Computed values

At the B3LYP-D4/C-PCM level, the fourth transition state in the aqueous cleavage of the Zr-O bond of Zr(OH)F2-OZr(OH)3 (a cluster model of ZrO2) by H2O2 (keeping its O-O bond) (3 further explicit waters, etchant at 1 mol/L, a path on which the metal first binds the new group; at this point: Zr-O breaks) shows a Zr-O distance (bond to the leaving group) of 2.934 Å and a magnitude of the imaginary frequency of 112 cm-1. At the B3LYP-D4/C-PCM level, the fifth transition state in the aqueous cleavage of the Zr-O bond of Zr(OH)3-OSi(OH)3 (a cluster model of a silicate of Zr) by H2O2 (keeping its O-O bond) (3 further explicit waters, etchant at 1 mol/L, a path on which the metal first binds the new group; at this point: Zr-O breaks) shows a Zr-O distance (bond to the leaving group) of 3.049 Å and a magnitude of the imaginary frequency of 97 cm-1.